First-principles data

DFT (PBEsol) run on charge-compensated Gd-doped HfO₂, space group Pbcn (No. 60), 6.25% cation-site doping, 1.56% of O sites vacant, epitaxially strained to the (001) plane of the polar phase at -2% biaxial strain, in its own lowest-energy orientation, single Hf₃₀Gd₂O₆₃ SQS (remark: not checked against measurements) finished: shortest edge length of the pseudo-cubic unit cell = 4.935 Å, bpc (apc ≤ bpc ≤ cpc) = 5.142 Å, longest pseudocubic lattice constant = 5.687 Å
DFT (r2SCAN) run on tetragonal P42/nmc ZrO₂ co-doped with Sc on 3.12% of cation sites and Cl on 1.56% of anion sites, relaxed lattice parameters and positions (zero stress), one Zr₃₁ScO₆₃Cl SQS, no configurational averaging (remark: not checked against measurements; the tetragonal cell has distorted in this method) finished: shortest edge length of the pseudo-cubic unit cell = 5.126 Å, bpc (apc ≤ bpc ≤ cpc) = 5.136 Å, longest pseudocubic lattice constant = 5.290 Å
DFT (PBEsol) run on Hf₀.₅Zr₀.₅O₂, tetragonal, S.G. P42/nmc, cation sites 3.12% Ca and 3.12% W, relaxed lattice parameters and positions (zero stress), one Hf₁₅Zr₁₅CaWO₆₄ SQS, no configurational averaging (remark: not checked against measurements) finished: shortest edge length of the pseudo-cubic unit cell = 5.063 Å, bpc (apc ≤ bpc ≤ cpc) = 5.075 Å, longest pseudocubic lattice constant = 5.177 Å
DFT (r2SCAN) run on Sr-doped antipolar orthorhombic Pbca HfO₂ with 3.12% Sr on the cation sites and 1.56% charge-compensating O vacancies on the O sites, epitaxially strained to the (001) plane of the polar phase at +2% biaxial strain, in its own lowest-energy orientation, single Hf₃₁SrO₆₃ SQS (remark: not checked against measurements) finished: shortest edge length of the pseudo-cubic unit cell = 4.948 Å, bpc (apc ≤ bpc ≤ cpc) = 5.136 Å, longest pseudocubic lattice constant = 5.364 Å